DFT results

Formula, Symmetry, System, Functional, Remark, Result
ScAu, "Pmma, No. 51", -, HSE, -, B0 112 GPa
Mg2YLuAu4Zn4, "P2/c, No. 13", 2 + 2 superlattice, SevenNet-l3i5 (machine-learned potential), -, average volume per atom 19.5 Å³ per atom
Ru2BC, "P-6m2, No. 187", 3 + 3 superlattice, GGA-PBEsol, -, formation energy 0.06 eV/atom
HfPdRuCu, "P4/mmm, No. 123", 2 + 2 superlattice, PET-OMAD-S (machine-learned potential), -, average volume per atom 14.7 Å³ per atom
CdNiSn2N4, "I-4, No. 82", 1 + 1 superlattice, r²SCAN, -, density 6.707 g cm⁻³; mean NN distance 2.060 Å; a 4.915 Å; c-axis lattice parameter 9.524 Å; avg. distance from Ni to its 4 NNs 2.009 Å; avg. distance from Cd to its 4 NNs 2.260 Å
Ca2ZnCdP2, "P2/m, No. 10", 2 + 2 superlattice, GGA-PBEsol, doubtful, orientationally averaged effective hole mass (harmonic average) 0.812 m0
MoWV8, "P4/m, No. 83", 1 + 1 superlattice, GGA-PBEsol, -, mean density of states in a window of roughly ±0.4 eV centred on EF 1.339 states/eV per atom
MoFeIr2, "P4/mmm, No. 123", -, WC, -, mean density of states in a window of roughly ±0.4 eV centred on EF 0.847 states/eV per atom